{"compound": "RbIn(PO4)(OH)", "space_group": "P43212", "method": "r²SCAN", "ΔEf [eV atom⁻¹]": -2.12}
{"compound": "hexagonal Mg4Pd2In", "space_group": "P6_3/mmc", "method": "r²SCAN", "ΔEf [eV atom⁻¹]": -0.40}